Crystal; Case; Method; Remark; Activation energy of the vacancy hop relative to Mo's own (barrier difference less binding) [eV]
B substituted at the Mo position in non-crystalline MoN; mean value over the sites sampled; RPBE on r²SCAN geometries; "not checked against measurements; a learned potential made the glass; other atoms move most in some hops; only 1 site gave a value; sites were chosen for an easy hop of the host's atom"; -0.06